DFT results

Q: What does r2SCAN meta-GGA give for BaLaCuCoO5 (P4mm)?
A: The Neel temperature is 435 K, the mean field temperature is 815 K, the Curie Weiss temperature is -858 K, the magnon bandwidth is 453 meV, the fastest magnon speed is 59 km/s and the slowest magnon speed is 6.4 km/s.

Q: What does r2SCAN+U give for Ba2InMoO6 (I4/mmm)?
A: The Neel temperature is 11 K, the mean field temperature is 28 K, the Curie Weiss temperature is -30 K, the magnon bandwidth is 14 meV and the fastest magnon speed is 9.1 km/s.